RPBE//rev-vdW-DF2 run on reaction Ir(MeCp)(cod)* → Ir(MeCp)* + cod* on Ir(111) precovered with 0.6 (MeCp) per nm², 1.61 nm² cell, cod: 1,5-cyclooctadiene (remark: DFT didn't follow the whole path) finished: apparent activation barrier, referenced to the gas-phase reactant = 3.04 eV
HSE06-D3(BJ)//r2SCAN+rVV10 run on (101) face of α-cristobalite (SiO2) bearing 4.9 single silanols (≡Si–OH) per square nanometre, reaction O-H* + NbF5 → O-NbF4* + HF (first ligand exchange), computational cell spanning 1.63 nm^2 (remark: r2SCAN+rVV10 missed its lab check on barriers; the path ends above the lowest product, and the step's own rise may be far lower) finished: overall barrier E_b (biggest climb from any state to a downstream state, up to and including desorption) = 0.97 eV
DFT-HSE06 run on ferroelectric orthorhombic hafnium oxide, nearest-neighbor Al_Hf–Y_Hf pair, charge -1, spin 1/2, about C1 symmetry, nucleus: Al with 6 O at 1.90 to 2.04 Å, part of the defect, 1.9 Å from the atom with the most spin (remark: this charge is never the stable one; the electron may be partly the host's own; the isotropic part lacks core polarization) finished: ²⁷Al Fermi contact coupling A_iso = -30.3 MHz, ²⁷Al dipolar hyperfine coupling b (A_∥ = a_iso + 2b) = 0.92 MHz
DFT-r2SCAN run on polar Pca2₁ phase of ZrO2 with 12.5 cat.% Ce, Zr28Ce4O64 SQS supercell, one configuration, matched to the polar phase's (111) plane at -2% biaxial strain, own lowest-energy orientation (remark: not checked against measurements) finished: shortest cell edge in the pseudocubic setting = 5.103 Å, median of the three pseudocubic lattice parameters = 5.130 Å, largest pseudocubic lattice parameter = 5.272 Å
DFT-r2SCAN run on bare (-111)-oriented monoclinic ZrO2 surface, recoil ejection of Zr from the surface, momentum imparted along the outward normal to Zr lying 0.90 Å below the uppermost atom and held to the surface by 6 Zr-O bonds, 1.33 nm² surface cell at 0 K finished: mean d_Zr-O to the surface prior to the kick = 2.15 Å, QTAIM charge of the kicked Zr atom prior to the kick = 2.62 e, average net atomic charge (Bader) per O atom bonded to it before the recoil is applied = -1.30 e
PBEsol on HSE06 geometries run on HfZrO4 [Pc], N on O's site next to Sr on Hf's site, polar orthorhombic phase, Hf and Zr in alternate (001) planes, charge 0, spin 1/2, on the O site with 2 Hf and 1 Zr at a mean 2.11 Å, about C1 symmetry, nucleus: Zr with 6 O at 1.99 to 2.26 Å and 1 N at 2.19 Å, 2.19 Å from the atom with the most spin (remark: the isotropic part is numerically unsure by about 3 MHz; the isotropic part lacks core polarization) finished: isotropic ⁹¹Zr HFCC = 7.46 MHz
DD-PBE0 on HSE06 geometries run on c-silicon, Be_Si defect, charge -1, spin 1/2, about Cs symmetry, nucleus: Si with 4 Si at 2.36 to 2.37 Å, 3.91 Å from the atom with the most spin (remark: probably depends on the cell's size) finished: atomic spin population (Voronoi partitioning) = 0.022 electrons
LAK ΔSCF on r2SCAN geometries run on non-crystalline Ga2O3, O atom (of those within 4 Å) whose 1s level changes most at an O vacancy holding one H (charge +1) (remark: not checked against measurements; a learned potential made the glass; some sites include a lasting rearrangement of the glass) finished: site-to-site variation (1σ) in the O 1s core-level shift across 24 sites = 0.44 eV
DFT-r2SCAN run on non-crystalline Ga-Zn oxide of metal composition Ga:Zn = 1:5, O atom (bonded to 1 Ga and 3 Zn; 3.43 Å from the defect) at interstitial H (charge -1; as a hydroxyl; nearest metals Zn at 2.2 Å, Zn at 2.4 Å, Zn at 2.4 Å, Zn at 2.4 Å and Zn at 2.8 Å) (remark: such values missed their lab check; a learned potential made the glass; it may ionize in a larger cell; metals trap two of the electrons, and in HSE06 such forms are almost never as stable as charge +1; includes a lasting rearrangement of the glass) finished: ¹⁷O quadrupolar coupling constant C_Q = -2.66 MHz, η (EFG) = 0.60
DFT-r2SCAN run on S substituted for the threefold-coordinated N of a dangling bond backed by three Ga, near the interface of SiO2 with the polar faces of GaN, 1.1 Å deep in GaN, interface 2, N-face (000-1) GaN/SiO2 (remark: one site in one model; a metastable level in HSE06; the same calculation in HSE06 missed its lab check) finished: defect transition level (+1/0) above E_V of GaN = 0.08 eV
DFT-HSE06 run on monoclinic InGaZnO4 (IGZO) [P2/m], nearest-neighbor Mg_Zn–W_In pair, Ga and Zn ordered in rows, charge +1, spin 1, on the In site with 6 O at a mean 2.19 Å, about C1 symmetry, nucleus: Ga with 5 O at 1.86 to 2.16 Å, 3.6 Å from the atom with the most spin (remark: sensitive to the k-mesh; rough, as it's sensitive to the k-mesh; the isotropic part lacks core polarization) finished: ⁶⁹Ga isotropic hyperfine coupling = 15.0 MHz, axial hyperfine coupling constant b of ⁶⁹Ga (with A∥ = a + 2b) = 0.73 MHz
rev-vdW-DF2 run on the reaction cyclo[C(CH3)(SiCl2)CHCHCHCH]* → cyclo[C(CH3)(SiCl)CHCHCHCH]* + Cl* on Si-terminated HfSi(210) (axes b < c < a) (remark: this method missed its lab check) finished: E_a from the adsorbed reactant = 0.04 eV
DFT (LDA) run on (Sc, N)-codoped rock-salt MgO (2 Sc replacing Mg, 2 N replacing O, 16 formula units), lowest arrangement found, stress-free, space group Fmmm, pseudocubic axes a ≤ b ≤ c (remark: not checked against measurements) finished: lattice constant a = 4.205 Å, unit-cell dimension b = 4.219 Å, lattice parameter c = 4.219 Å, volume per formula unit = 18.71 Å^3, maximum absolute deviation of the lattice angles α, β, γ from 90° = 0.2 °
r2SCAN+rVV10 run on orthorhombic antipolar HfO2 (space group No. 61, Pbca) containing lanthanum on 6.25% of its cation sites and charge-balancing oxygen vacancies on 1.56% of its O sites, Hf30La2O63 SQS supercell, one configuration, matched to the polar phase's (001) plane at -2% biaxial strain, own lowest-energy orientation (remark: not checked against measurements) finished: energy difference from the polar Pca2_1 film, E − E_film(Pca2_1) = -40.0 meV per formula unit
rev-vdW-DF2//r2SCAN+rVV10 run on otherwise clean 2×1 surface of fully strained Si0.5Ge0.5(001) on Si, in-plane strain −2.0%, reaction BCl2* → BCl* + Cl* (decomposition of an adsorbed fragment; the group's Cl moves to a surface Si atom that is two bonds from its site, and its B atom bonds to a surface Ge atom that is two bonds from its site) at the two atoms of one dimer (Si-BCl2 and Si-Cl), 2.36 nm² simulation cell (remark: r2SCAN+rVV10 missed its lab check on barriers; a state with two lone dangling bonds may have a lower, spin-polarized form; may be too high, as neighbouring dimers tilt alike at a saddle; one random arrangement of the alloy; the saddle covers only part of the step) finished: forward reaction barrier, E_a,fwd = 0.69 eV, reverse barrier = 0.17 eV
ωB97M-V//ωB97X-D3(BJ) run on gaseous Mg(tBu)2, name: bis(tert-butyl)magnesium finished: C 2p character of the orbital vacated on vertical ionization = 70 %, H 1s character of the orbital vacated on vertical ionization = 20 %, C 2s character of the orbital vacated on vertical ionization = 6 %, share of the vertical-ionization hole orbital not accounted for by the isolated atoms' occupied shells = 5 %, root-mean-square orbital radius r_rms of the electron removed by vertical ionization = 2.6 Å
r2SCAN ΔSCF run on 4H-silicon carbide, nearest-neighbor Mg_Si–P_C pair, 4H polytype, charge -1, on the C site with 4 Si at 1.89 Å and the Si site with 4 C at 1.88 to 1.89 Å, atom: P with 3 Si at 2.12 to 2.13 Å and 1 Mg at 2.32 Å, part of the defect (remark: such values missed their lab check, which had only other elements) finished: P 2p core-level shift with respect to P_Si in the +1 charge state = -4.59 eV, initial-state contribution to the P 2p core-level shift relative to substitutional P on the Si site in charge state +1 = -4.53 eV, final-state screening term in ΔE_B(P 2p) relative to P_Si(q = +1) = -0.06 eV
HSE06 ΔSCF on r2SCAN+rVV10 geometries run on AlN(0001) slab with a mixed top termination of 75% Al–OH and 25% Al–H2O, surface Al atom (bonded to 3 N, and to O of the adsorbate; 1.8 Å below the adsorbate-free surface's top heavy atom) beside reacted acetic acid (split into C2H3O2 (on Al) and H (on O)), adsorbate coverage of 1.00 per nm² (remark: its lab check passed, but had no case like this; the slab has an unscreened polarization field; the surface is metastable, as it has a lower form; the slab's own field lowers the top's lines by roughly 0.55 eV against the substrate's; other products may be lower) finished: Al 2p3/2 relative binding energy (substrate line set to zero) = 0.18 eV
LAK on r2SCAN geometries run on amorphous In-Ga-Zn oxide (In:Ga:Zn = 2:1:2), O atom (bonded to 3 In and 1 Ga; 2.96 Å from the defect) at an O vacancy (charge 0; the missing O was bonded to 2 In and 1 Ga; nearest metals In at 1.5 Å, In at 2.0 Å, Ga at 2.1 Å, Ga at 3.2 Å and Zn at 3.4 Å) (remark: such values missed their lab check; a learned potential made the glass) finished: ¹⁷O quadrupolar coupling constant C_Q = 2.43 MHz
PBEsol on HSE06 geometries run on hexagonal La2O3 [P-3m1], Ge on La's site next to interstitial O, charge 0, spin 1/2, about C1 symmetry, nucleus: Ge with 4 O at 1.76 to 1.78 Å, part of the defect, 3.1 Å from the atom with the most spin (remark: this charge is never the stable one) finished: e²qQ/h of ⁷³Ge = -10.2 MHz, atomic spin population (Voronoi partitioning) = -0.001 electrons
r2SCAN+rVV10 on rescaled rev-vdW-DF2 geometries run on Si-terminated ZrSi2(021) slab with Ta substituted at one Si site 5.6 Å below the surface, axes c < a < b, Ta relaxes off the site (remark: the same calculation in rev-vdW-DF2 missed its lab check on pure metals) finished: formation energy of substitutional Ta on the Si site (referenced to the elemental solids) = 1.91 eV
harmonic transition-state theory on rev-vdW-DF2 run on reaction SiCl2OC(CH3)(CHC(CH3)(O))* → acac* + SiCl2* on Sc/Si-terminated ScSi(010) (axes c < a < b), acac: acetylacetonate (remark: this method missed its lab check on barriers; the barrier may be too low, as DFT didn't follow the whole path) finished: log10 k_f(200 °C) in s⁻¹ = 5.2, log10 k_f(300 °C) in s⁻¹ = 6.7, log10 k_f(400 °C) in s⁻¹ = 7.8, log₁₀(k_−1/s⁻¹), reverse step, per site with θ = 1 for each reacting adsorbate, T = 300 °C = 0.9
DFT-r2SCAN run on amorphous In-Zn oxide (In:Zn = 2:1), O atom (bonded to 2 In and 2 Zn; 2.05 Å from the defect) at interstitial H (charge -1; as a hydroxyl; nearest metals Zn at 2.3 Å, Zn at 2.4 Å, Zn at 2.7 Å, In at 2.7 Å and In at 3.0 Å) (remark: not checked against measurements; a learned potential made the glass; it may ionize in a larger cell; metals trap two of the electrons, and in HSE06 such forms are almost never as stable as charge +1; without the cell's charged background, about 0.2 eV higher per unit of positive charge; with the core hole its sign may differ) finished: initial-state chemical shift of the O 1s binding energy from its mean in the defect-free film = 0.06 eV, ΔE_B(O 1s, initial state) with respect to the same site in the defect-free cell = 0.10 eV
RPBE//r2SCAN+rVV10 run on amorphous Si3N4 substrate covered with NH2 at 4.3 per nm² and NH at 4.3 per nm², etch step (*N)2SiF2 + HF(g) → (*N)SiF3 + *NH (HF breaking the Si-N back bond; once the site has reacted with 1 HF), 1.16 nm² slab cell, reaction at the Si with starting bonds of 1.59 and 1.60 Å to F and 1.72 and 1.73 Å to N, of which the 1.72 Å one is cleaved (remark: not checked against measurements; one patch of a glass that a learned potential made; one site of one small amorphous model; the surface is metastable, as it has a lower form) finished: reactant adsorption energy (negative if bound) = -0.40 eV, energy change on forming the product from the separated reactants at the most favourable site identified = -1.25 eV
DFT (LDA) run on a bilayer of H-MoSeTe (Te-Mo-Se from the bottom) on H-MoSeTe (Se-Mo-Te from the bottom) in AbA CbC stacking, sites lettered from the bottom, anions in capitals (remark: not checked against measurements) finished: total energy minus that of the AbA BaB stacking sequence = 65.23 meV per unit cell, interlayer spacing d (between the facing atomic planes) = 3.727 Å, ω_shear (rigid layers) = 5.6 cm⁻¹, out-of-plane rigid-layer mode frequency = 21.3 cm⁻¹
HSE06 on r2SCAN geometries run on In-Ga-Zn oxide (amorphous, 5:1:3 metal atomic ratio), Zn atom (bonded to 4 O; to 5 O without the defect; 3.33 Å from the defect) at interstitial H (charge -1; as a hydroxyl; nearest metals Ga at 2.3 Å, Zn at 2.4 Å, In at 2.7 Å, Zn at 2.8 Å and In at 2.9 Å) (remark: such values missed their lab check; a learned potential made the glass; it may ionize in a larger cell; metals trap two of the electrons, and in HSE06 such forms are almost never as stable as charge +1; includes a lasting rearrangement of the glass) finished: ⁶⁷Zn quadrupole coupling C_Q (eQV_zz/h) = -31.8 MHz
DFT-HSE06 run on extra hydrogen atom in an interstitial position near the Al2O3/SiC(0001) boundary (4H polytype), 5.1 Å into the 4H-SiC from interface 2, the C face, (000-1), of 4H-SiC against Al2O3, bonded to 1 C + 1 Si at charge +1, bonded to 3 Si at charge -1, Fermi level at the VBM of 4H-SiC, against H2 molecules (remark: one site in one model; not checked against measurements) finished: ΔH_f (q = +1) = 0.59 eV, ΔH_f (q = 0) = 2.89 eV, ΔH_f (q = -1) = 4.13 eV
r2SCAN+rVV10 run on Cl monomer on Os(0001) finished: d_min(adatom–Os) at the saddle point of the lowest-energy hopping path = 2.46 Å, vertical distance above the clean surface's outermost atom at the saddle of the minimum-barrier hop = 2.07 Å, atoms-in-molecules (AIM) charge at the saddle point of the minimum-barrier hop = -0.45 e, absolute value of the Hirshfeld-projected spin moment on the adatom, easiest-hop TS = 0.00 μ_B
rev-vdW-DF2 run on Si3H8 on Ni/Si-terminated NiSi(111) in the presence of preadsorbed chlorine (6.9 × 10¹⁴ atoms/cm²), periodic surface cell of 1.16 square nanometres (remark: this method missed its lab check on clean surfaces; an adsorbed state may be short-lived; it binds differently on the clean surface) finished: change in adsorbate binding energy from the clean surface (positive = weakened, negative = strengthened) = 0.04 eV
DFT-r2SCAN run on theta-alumina [C2/m], Ga_i defect, lowest-energy state along the hop path (remark: a rival form or path lies close; not checked against measurements) finished: lowest principal value of the elastic dipole tensor for q = +3, E_F = E_VBM (positive = expansive) = 9.8 eV, second-largest principal value of the elastic dipole tensor P_ij at q = +3 with the Fermi level at the valence band edge (positive sign for expansion) = 22.0 eV, largest principal value of the elastic dipole tensor in charge state +3 with the Fermi level at the VBM (positive for lattice expansion) = 24.6 eV
ωB97M-V/C-PCM//B3LYP-D4 run on aqueous acid attack by H3O⁺ on cluster-modeled AlN (Al(OH)2(H2O)-NHAl(OH)2(H2O)) with hydrolytic Al-N bond rupture, microsolvated by 3 additional H2O, c(etchant) = 1 mol/L, bond hydrolysis (remark: this method missed its lab check; includes the metal's uptake of water; the metal may hold too few waters; forms with a further bridge, which can be much lower, were left out) finished: product-complex free energy at 25 °C, referenced to the free reactants = -107.0 kJ mol⁻¹
optB88-vdW//rev-vdW-DF2 run on CH3NN(a) → CH2NN(a) + H(a) on the Pt(111) facet (remark: the same calculation in rev-vdW-DF2 missed its lab check) finished: E_a from the adsorbed reactant = 1.18 eV